{"formula": "Be2Pt2K", "sg": "No. 139", "xc": "r2SCAN meta-GGA", "net magnetization [μB/atom]": 0.00}
{"formula": "NbSe2I2", "sg": "No. 12", "xc": "r2SCAN+rVV10", "mass density [g/cc]": 4.24, "ΔE vs. competing phases [meV per atom]": 116, "atomization energy per atom [eV atom⁻¹]": 3.58}
{"formula": "Ni2Ca", "sg": "No. 191", "xc": "r2SCAN meta-GGA", "mass density [g/cc]": 4.92, "ΔE vs. competing phases [meV per atom]": 113, "atomization energy per atom [eV atom⁻¹]": 3.80, "density of states at the Fermi level [per eV per atom]": 0.79}
{"formula": "AlGa2InSe4", "sg": "No. 156", "xc": "rev-vdW-DF2", "mean atomic volume [Å³/atom]": 26.2}